Simulation summary

polar orthorhombic (Pca21) ZrO₂ with Sn on 6.25% of the cation sites, (001) growth plane, -2% biaxial strain, disorder represented by a single quasi-random Zr₃₀Sn₂O₆₄ supercell | DFT (r2SCAN) (remark: not checked against measurements) | mean static relative permittivity at constant strain 23.7 | κ along the surface normal of the film (static, fixed strain) 26.7 | one third of the trace of the optical dielectric tensor 5.02 | static dielectric tensor component ε11 at fixed strain, with 1 along the long axis a 20.2 | ε22^S (static) 24.4 | ε33^S (static, polar axis c) 26.7
initially clean m-WO₃(001) after O → 2 Cl exchange at 3.7 O sites per nm², lateral cell area of 1.08 nm² | r2SCAN+rVV10 | vacuum level shift relative to the unmodified surface, referenced to the electrostatic potential deep in the slab 0.40 eV
the reaction Si2H6* → SiH3SiH2* + H* on Ru/Si-terminated CsCl-type RuSi(110) precovered with 2.1 tmm per nm², 0.97 nm² cell, tmm: trimethylenemethane | rev-vdW-DF2 | dTS(Si-H), breaking bond 3.19 Å | magnitude of the imaginary vibrational wavenumber at the saddle point, slab kept rigid 517 1/cm | Bader charge on the adsorbate in the transition state (net) 0.16 e | ZPE difference between transition state and initial state -0.08 eV
diamond (C), substitutional Pt dopant, charge -2, spin 1, about C3v symmetry, nucleus: Pt with 7 C at 1.89 to 2.52 Å, part of the defect and with the most spin | DD-PBE0 on HSE06 geometries (remark: transition-metal guests' couplings missed their lab check; the ground state is unsure; much of the isotropic part may be the PAW potential's error; the orbital term is left out, and may be large) | isotropic hyperfine interaction a_iso with platinum-195 -390 MHz
Ru₂Al₃ in I4/mmm, vacancy-mediated migration of Hf, on the Al sublattice, in a pair with one Al vacancy | RPBE on r2SCAN geometries (remark: not checked against measurements; a lower, disordered structure isn't counted; an upper bound; activation energies built on it missed their lab check) | Em in the (001) plane 1.30 eV | Em (3D), upper bound 3.51 eV | highest saddle-point energy for solute jumps, relative to the most stable solute–vacancy pair 0.95 eV
w-AlN, Zr replacing Al neighboring Zr replacing Al, charge -1, spin 1/2, about Cs symmetry, nucleus: Al with 4 N at 1.87 to 1.89 Å, 2.82 Å from the atom with the most spin, mean of 2 alike | PBEsol on HSE06 geometries | aluminum-27 nuclear quadrupole coupling eQV_zz/h -3.35 MHz | Voronoi atomic spin population ρ 0.043 electrons
bare Pt(111), Cl atom (bonded to 3 Pt of the surface; one of 2 alike) of reacted Cl2 (split into 2 × Cl (on Pt)), coverage 0.94 per nm² | r2SCAN ΔSCF on r2SCAN+rVV10 geometries (remark: other products may be lower) | binding energy of the Cl 2p3/2 photoemission line (zero at the Fermi level, calibrated using one measured line) 198.37 eV
aqueous-phase deprotonation step [Co(C₂H₅O₇P₂)(H₂O)₃] → [Co(C₂H₄O₇P₂)(H₂O)₃]⁻ + H⁺, ligand, in any protonation state: 1-hydroxyethane-1,1-diphosphonate | ωB97M-V/SMD//B3LYP-D4 with no outer waters and a literature proton hydration energy (remark: this method missed its lab check; the method's mean absolute error on like measurements is 4.1 log units; a ligand is largely a radical, so the oxidation state is only formal) | dissociation constant (pKa, 25 °C) -0.4 | ΔrG⦵(25 °C) -2.3 kJ/mol